Simulation summary

* Mo in Im-3m, neutral Mo vacancy, Mo-rich: r2SCAN meta-GGA formation energy 3.04 eV [measured: Mo (Im-3m): vacancy formation energy = 3 eV (monovacancy formation enthalpy, positron annihilation)]